Calculated properties

tetragonal WSiO4 (I41md), atomic ordering with Imm2 symmetry
functional: DFT (PBEsol)
remark: doubtful: a label or description may not fit the structure that was computed
energy relative to the I41md order: 0.000 meV/atom

Zr4NO (Cmmm)
functional: MS-B86bl
remark: doubtful: it includes the strain energy of another functional's geometry
energy relative to the I41md order: -5.274 meV/atom

orthorhombic ZrSnO4 (Pmmm)
functional: MACE-MPA-0+D3(BJ) (machine-learned potential)
energy relative to the I41md order: -41.07 meV/atom

IrAlO4 (P-421m)
functional: TM
remark: doubtful: it includes the strain energy of another functional's geometry
energy relative to the I41md order: 10.09 meV/atom